DFT results

At the GGA-PBEsol level, Co2Mn2SiGe(11-20) surface (P-6m2) (film thickness 7.9 Å) shows a density of states within about 0.2 eV of the Fermi energy of 0.884 states/eV per atom, a spin polarization around the Fermi energy of -6.58 % and a largest atomic spin magnetic moment of 2.567 Bohr magnetons.